Simulation summary

compound & symmetry & system & functional & E$_{form}$ [eV/atom] & observed \\
\hline
Cs$_2$O & P4$_2$/mnm & - & DFT (r2SCAN) & -1.0 & Cs2O (hexagonal, R-3m): formation enthalpy -346 kJ/mol (298 K) \\
LiBaIrF$_6$ & P$\bar{3}$1c & - & DFT (r2SCAN) & -2.8 & - \\
Na$_2$Zn$_4$W$_4$SiO$_{16}$F$_6$ & C2/m & no spin & r2SCANh & -2.4 & - \\
Ti$_4$ON$_4$ & I4/mmm & - & DFT (r2SCAN) & -2.1 & - \\
Co$_2$Pt & Immm & - & DFT (r2SCAN) & -0.1 & - \\
half-Heusler TiNiGe & - & - & DFT (r2SCAN) & -0.7 & - \\
Ta$_3$H$_2$ & Cccm & - & r2SCAN+rVV10 & -0.2 & - \\
TiNbO$_4$ & P2$_1$ & - & r2SCAN+U & -3.1 & - \\
LiAlSi & Cmmm & - & DFT (r2SCAN) & 0.2 & - \\
PaOs$_3$B & P$\bar{6}$m2 & - & r2SCAN+rVV10 & -0.1 & - \\
Ga$_3$N$_2$O$_2$F$_{11}$ & C2/m & - & r2SCAN+rVV10 & -2.1 & - \\
LiNi$_4$O$_5$ & C2/m & - & DFT (r2SCAN) & -1.3 & - \\